Simulation summary

formula; space group; system; method; remark; maximum atom-resolved spin moment [Bohr magnetons]
RuInI6; No. 5; isolated sheet, 1L; LDA; -; 0.693
MgLa2IrO6; -; (010) film, about 8 Å thick; HSE06; -; 0.564
Fe2Co5Ni; I4/mmm; -; PBEsol; -; 2.554
TlMnVCl6; No. 149; (11-20) facet, 9.5 Å thin film; HSE06; -; 4.593
BaRuO4F; No. 12; -; PBEsol; -; 0.404
SrCuO6I; P312; (11-20) surface, 7.7 Å film; r2SCAN; -; 0.654
ordered Cu2NiSi0.5Ge0.5O5; No. 8; -; HSE06; -; 1.735
β-Sr2SiO4; P21/c; Re substituting for Sr (17-fold site), 1 in 16; r2SCAN; doubtful: two programs disagree under PBEsol; 1.768
IrAu5; P-1; -; HSE06; doubtful; 0.947
Mg2CuAs2O8; P-1; (001) surface, 18.6 Å film; optB88-vdW; -; 0.578
molybdenum dioxydichloride (MoO2Cl2); No. 9; point defect v_Cl⁰ (site 2 of 2), supercell of 30 atoms; r2SCAN+rVV10; doubtful: the result may have an error that comes from the set-up or the analysis; 0.373
cobalt(II) pyrovanadate (Co2V2O7); No. 12; (110) facet, 9.8 Å thin film; r2SCAN; -; 2.633
clinopyroxene CaFeGe2O6; -; (001) facet, 7.8 Å thin film; HSE06; -; 3.558
ilmenite-type sodium manganese trichloride; -; (10-11) facet, 5.4 Å thin film; HSE12s; doubtful: the result may have an error that comes from the set-up or the analysis; 4.577
SrFeRuO6; No. 149; -; MGGAC; -; 2.621
ordered In0.375Ga0.625Se; No. 156; point defect Sn_Ga (site 4 of 5), 1 of 15 replaced; DD-PBE0; -; 0.145